Computed values

| Crystal | System | Method | Remark | Energy of the deepest well located, relative to the separated reactants [eV] |
|---|---|---|---|---|
| HfF4(100) | ligand transfer F* + SiBr4 → Br* + SiFBr3, which hands Br to a top Hf atom (originally bonded to 6 F), 1.52 nm² cell | ωB97M-V//r²SCAN+rVV10 | not checked against measurements | -0.93 |